Calculations on trigonal Ti6O [P-31c, no. 163] with r2SCAN (remark: elastically unstable) yield an elastic constant (C11) of 171 GPa, an elastic constant (C12) of 171 GPa, an elastic constant (C13) of 76.8 GPa, an elastic constant (C33) of 276 GPa, an elastic constant (C44) of 79.4 GPa and an elastic constant (C15) of -10.5 GPa.

Calculations on SnSb4O12 [I4/mmm] with r2SCAN yield an elastic constant (C11) of 256 GPa, an elastic constant (C12) of 171 GPa, an elastic constant (C13) of 38.9 GPa, an elastic constant (C33) of 466 GPa, an elastic constant (C44) of 70.4 GPa and an elastic constant (C66) of 98.6 GPa.

Calculations on orthorhombic La4FeSn8 [Pmm2, no. 25] with r2SCAN yield an elastic constant (C11) of 112 GPa, an elastic constant (C12) of 35.1 GPa, an elastic constant (C13) of 39.4 GPa, an elastic constant (C22) of 104 GPa, an elastic constant (C23) of 39.2 GPa and an elastic constant (C33) of 66.8 GPa.

Calculations on monoclinic LaCoSn [C2/m, no. 12] with r2SCAN yield an elastic constant (C11) of 99.8 GPa, an elastic constant (C12) of 49.7 GPa, an elastic constant (C13) of 13.5 GPa, an elastic constant (C22) of 121 GPa, an elastic constant (C23) of 55.2 GPa and an elastic constant (C33) of 81.4 GPa.

Calculations on monoclinic Na2O2·8H2O [C2/c, no. 15] with r2SCAN+rVV10 yield an elastic constant (C11) of 56.0 GPa, an elastic constant (C12) of 26.7 GPa, an elastic constant (C13) of 22.3 GPa, an elastic constant (C22) of 59.5 GPa, an elastic constant (C23) of 20.5 GPa and an elastic constant (C33) of 37.8 GPa.

Calculations on monoclinic bismuth orthoniobate (BiNbO4) [C2/c, no. 15] with r2SCAN yield an elastic constant (C46) of -0.1 GPa.

Calculations on orthorhombic Mg5In6Bi [Immm, no. 71] with r2SCAN yield an elastic constant (C44) of 4.5 GPa, an elastic constant (C55) of 13.0 GPa and an elastic constant (C66) of 7.2 GPa.

Calculations on C10H11FINO2 [P-1] with r2SCAN+rVV10 yield an elastic constant (C24) of -0.8 GPa, an elastic constant (C25) of -1.8 GPa, an elastic constant (C26) of 0.7 GPa, an elastic constant (C34) of -4.6 GPa, an elastic constant (C35) of 4.8 GPa and an elastic constant (C36) of -5.9 GPa.

Calculations on monoclinic iron(III) hydrogen diphosphate (FeHP2O7) [P21/c, no. 14] with r2SCAN+U yield an elastic constant (C11) of 89.6 GPa, an elastic constant (C12) of 10.5 GPa, an elastic constant (C13) of 4.2 GPa, an elastic constant (C22) of 162 GPa, an elastic constant (C23) of 13.0 GPa and an elastic constant (C33) of 45.0 GPa.

With r2SCAN, we obtain for monoclinic MgInSn4 [C2/m, no. 12] an elastic constant (C44) of 8.0 GPa, an elastic constant (C55) of 22.2 GPa, an elastic constant (C66) of 17.4 GPa, an elastic constant (C15) of 9.3 GPa, an elastic constant (C25) of -6.8 GPa and an elastic constant (C35) of -1.5 GPa.

Calculations on orthorhombic Y2HfCu4Ge4 [Immm, no. 71] with r2SCAN yield an elastic constant (C44) of 73.5 GPa, an elastic constant (C55) of 69.7 GPa and an elastic constant (C66) of 99.5 GPa.

Calculations on triclinic C14H12Cl6Si2 [P-1, no. 2] with r2SCAN+rVV10 yield an elastic constant (C24) of 3.2 GPa, an elastic constant (C25) of -0.9 GPa, an elastic constant (C26) of 1.1 GPa, an elastic constant (C34) of -2.1 GPa, an elastic constant (C35) of 0.4 GPa and an elastic constant (C36) of 1.4 GPa.

Calculations on rhombohedral Sr3Rh7Ga2 [R-3m, no. 166] with r2SCAN yield an elastic constant (C11) of 199 GPa, an elastic constant (C12) of 87.1 GPa, an elastic constant (C13) of 81.1 GPa, an elastic constant (C33) of 229 GPa, an elastic constant (C44) of 47.4 GPa and an elastic constant (C14) of 7.2 GPa.

Calculations on monoclinic Zr4Rh3Ge [Pm, no. 6] with r2SCAN yield an elastic constant (C44) of 66.4 GPa, an elastic constant (C55) of 35.3 GPa, an elastic constant (C66) of 70.3 GPa, an elastic constant (C15) of -0.6 GPa, an elastic constant (C25) of 0.2 GPa and an elastic constant (C35) of -6.5 GPa.

With r2SCAN+rVV10, we obtain for orthorhombic Ba3TeSe2 [Immm, no. 71] an elastic constant (C44) of 14.0 GPa, an elastic constant (C55) of 38.4 GPa and an elastic constant (C66) of 14.4 GPa.

With r2SCAN, we obtain for Y8C3O2 [C2/m] an elastic constant (C46) of -10.4 GPa.

With r2SCAN, we obtain for rhombohedral Ta3Nb4Ni6 [R-3m, no. 166] an elastic constant (C11) of 367 GPa, an elastic constant (C12) of 147 GPa, an elastic constant (C13) of 144 GPa, an elastic constant (C33) of 376 GPa, an elastic constant (C44) of 83.4 GPa and an elastic constant (C14) of 2.9 GPa.

With r2SCAN+rVV10, we obtain for rhombohedral MnGe2Se4 [R-3m, no. 166] an elastic constant (C11) of 110 GPa, an elastic constant (C12) of 34.6 GPa, an elastic constant (C13) of 18.2 GPa, an elastic constant (C33) of 51.7 GPa, an elastic constant (C44) of 12.1 GPa and an elastic constant (C14) of 0.4 GPa.

Calculations on m-MgB12C2 with r2SCAN yield an elastic constant (C11) of 471 GPa, an elastic constant (C12) of 126 GPa, an elastic constant (C13) of 144 GPa, an elastic constant (C22) of 429 GPa, an elastic constant (C23) of 96.2 GPa and an elastic constant (C33) of 505 GPa.

With r2SCAN, we obtain for orthorhombic Sc2GaGe2 [Immm, no. 71] an elastic constant (C44) of 25.5 GPa, an elastic constant (C55) of 75.6 GPa and an elastic constant (C66) of 43.7 GPa.

Calculations on monoclinic C11H13CuNO6 [P21, no. 4] with r2SCAN+rVV10 yield an elastic constant (C46) of -1.0 GPa.

With r2SCAN, we obtain for orthorhombic Pd3Ag3Au2 [Immm, no. 71] an elastic constant (C44) of 61.1 GPa, an elastic constant (C55) of 67.1 GPa and an elastic constant (C66) of 55.8 GPa.

Calculations on monoclinic MgHfNb2N4 [P2/m, no. 10] with r2SCAN yield an elastic constant (C44) of 182 GPa, an elastic constant (C55) of 186 GPa, an elastic constant (C66) of 146 GPa, an elastic constant (C15) of -64.8 GPa, an elastic constant (C25) of 53.6 GPa and an elastic constant (C35) of 3.3 GPa.

With r2SCAN, we obtain for orthorhombic Mn2RhCu [Pmm2, no. 25] an elastic constant (C11) of 196 GPa, an elastic constant (C12) of 128 GPa, an elastic constant (C13) of 60.9 GPa, an elastic constant (C22) of 149 GPa, an elastic constant (C23) of 118 GPa and an elastic constant (C33) of 273 GPa.